Computed values

At the DFT (r2SCAN) level, tetragonal rubidium iridium germanide (RbIr2Ge2) (I4/mmm) shows a theoretical VBM–CBM gap of 0.00 eV. According to DFT (PBE), tetragonal La-Pt-Bi compound La2Pt2Bi (P4/mbm) has a magnetic moment of 0.00 Bohr magnetons per atom. According to r²SCAN+rVV10, rhombohedral potassium tin phosphide (KSnP) (R3m) has an atomic volume of 29.1 Å³/atom. At the DD-r²SCANH with spin-orbit coupling level, orthorhombic potassium palladium selenide (K2PdSe2) (Immm) shows a theoretical VBM–CBM gap of 2.02 eV.